TaCoTe2 [P21/c], sheet, 1 layer; r2SCAN+rVV10; theoretical band gap 0.00 eV
tetragonal Al<sub>8</sub>Ni<sub>4</sub>CoMn<sub>3</sub> [I4/mmm]; PBEsol; formation energy -0.50 eV per atom
monoclinic Ti<sub>6</sub>C<sub>3</sub>O<sub>2</sub> [C2/m], (110) surface, t<sub>film</sub> = 4.3 Å; PBEsol+DMFT; largest lasting moment of a d shell in the paramagnet 0.148 μB; largest instantaneous moment of a d shell 1.544 μB; mass enhancement of the quasiparticles 1.156
orthorhombic ordered BaSe<sub>0.25</sub>Te<sub>0.75</sub> [Cmmm], neutral vacant Ba site (next to 2 Se and 4 Te), 32 atoms per supercell; DD-r2SCANH; largest spin moment on one atom 0.581 μB
SrMgAu2Ge2 [P-3m1]; PBEsol; density of states within about 0.2 eV of the Fermi level 0.348 states/eV per atom; shear modulus (Hill average) 35.62 GPa; Young's modulus (Hill average) 91.76 GPa; elastic constant C11 160.4 GPa; elastic constant C12 66.43 GPa; elastic constant C13 38.08 GPa
orthorhombic GaSrSb [Pnma], (010) surface, t<sub>film</sub> = 9.7 Å; PBEsol (remark: doubtful: the gap is so narrow that the bands may be crossed or inverted); theoretical band gap 0.03 eV
rhombohedral Y<sub>2</sub>CBr<sub>2</sub> [R-3m], C-site Ge, sublattice concentration 1/7; HSE12; theoretical widest gap near the Fermi level 1.500 eV; theoretical gap between filled and empty levels 1.500 eV
tetragonal Hf<sub>7</sub>C<sub>2</sub>N<sub>5</sub> [I4/mmm], Hf-site Ti (site 3 of 4), doped with 14.3% titanium; rMS-RPBEl; density of states within about 0.4 eV of the Fermi level 0.259 states/eV per atom
rhombohedral MoMnIn<sub>2</sub>O<sub>6</sub> [R3]; PET-OMat-S (machine-learned potential); volume 12.7 Å³ per atom
cubic trichromium silicide [Pm-3n], Si-site Nb, sublattice concentration 1/8; r2SCAN; density of states within about 0.4 eV of the Fermi level 0.703 states/eV per atom
rhombohedral Ni<sub>3</sub>Sr [R-3m]; SOGGA11 (remark: doubtful: it includes the strain energy of another functional's geometry); formation energy 0.08 eV per atom
tetragonal Al<sub>6</sub>CuTa [P4/mmm], Cu-site Zn, sublattice concentration 1/4; r2SCAN; lattice constant a 3.889 Å; lattice constant c 8.125 Å; mean distance from the doped site to its 12 nearest neighbours 2.786 Å; change in volume per atom 0.938 %
tetragonal PdRh<sub>2</sub>Si<sub>2</sub> [P4/mbm], neutral Si-on-Rh antisite, 30 atoms per supercell; HSE06; density of states within about 0.4 eV of the Fermi level 0.229 states/eV per atom
monoclinic Pt<sub>2</sub>S<sub>2</sub>SeTe [Cm], neutral S-on-Pt antisite (next to 3 S, 1 Se and 2 Te), 36 atoms per supercell; r2SCAN+D3(BJ); density of states within about 0.4 eV of the Fermi level 0.195 states/eV per atom
Ti9InGa2N3 [P-3m1]; PBEsol; formation energy -1.06 eV per atom
trigonal ordered Sn<sub>0.6</sub>Ge<sub>0.4</sub>Se<sub>2</sub> [P-3m1], neutral vacant Se site (site 1 of 5), 45 atoms per supercell; rVV10; density of states within about 0.4 eV of the Fermi level 0.414 states/eV per atom
triclinic ordered Ge<sub>3.5</sub>Si<sub>3.5</sub>C [P1], Si-site Sn (site 2 of 7), sublattice concentration 1/14; LDA (remark: doubtful: it includes the strain energy of another functional's geometry); substitution energy 0.79 eV
L12 Pt<sub>3</sub>V, vanadium-site Hf, sublattice concentration 1/8; optB88-vdW (remark: doubtful: it includes the strain energy of another functional's geometry); substitution energy -2.36 eV
tetragonal Co<sub>8</sub>RuS<sub>8</sub> [I4/mmm], S-site Cl (4-fold site), sublattice concentration 1/16; mBEEF (remark: doubtful: it includes the strain energy of another functional's geometry); substitution energy 1.18 eV
InGa2AlP4 [Pmm2]; M08-SO; theoretical widest gap near the Fermi level 3.822 eV; theoretical gap between filled and empty levels 3.822 eV
pyrite-type rhodium dioxide, (110) surface, t<sub>film</sub> = 5.1 Å; HSE06; work function 6.04 eV
monoclinic Al<sub>3</sub>Y<sub>2</sub>Si<sub>2</sub> [C2/m], (001) surface, t<sub>film</sub> = 12.9 Å; PBEsol; density of states within about 0.2 eV of the Fermi level 0.420 states/eV per atom
orthorhombic W<sub>13</sub>Nb<sub>2</sub>Ta [Amm2]; PBEsol; volume 16.0 Å³ per atom
trigonal PtNbHfS<sub>6</sub> [P3m1], neutral Pt-on-Nb antisite, 36-atom cell, μ<sub>i</sub> = μ<sub>i</sub>(pure element); LDA (remark: doubtful: it includes the strain energy of another functional's geometry); formation energy 2.79 eV